First-principles data

## amorphous W65N35
r2SCAN meta-GGA results
remark: a learned potential made the glass
density: 15.580 g cm⁻³
mean coordination: 9.254
mean bond distance: 2.618 Å
E_form: 0.053 eV atom⁻¹

## amorphous Al62Hf26Ba12 oxide
r²SCAN+rVV10 results
remark: a learned potential made the glass
density: 5.341 g cm⁻³
Young's modulus: 118.745 GPa
mean cation coordination number: 5.392
mean bond distance: 2.072 Å
E_form: -3.386 eV atom⁻¹

## a-As₃₃Se₆₇
r²SCAN+rVV10 results
remark: a learned potential made the glass
average As Born effective charge Z*: 1.71 e
average Se Born effective charge Z*: -0.84 e

## a-Ta₀.₆₇Hf₀.₂₇Zr₀.₀₆O₂.₃₃₅
r2SCAN meta-GGA results
remark: a learned potential made the glass
static dielectric constant ε0: 18.377